Simulation summary

According to PBEsol on HSE06 geometries, a pair made of interstitial O and interstitial O in α-Al$_2$O$_3$ [R-3c, No. 167] (charge -1, spin 1/2, about C1 symmetry) (remark: this charge is never the stable one) has an integrated spin density summed over all Al sites of 0.00 electrons and an integrated spin density summed over all O sites of 1.00 electrons.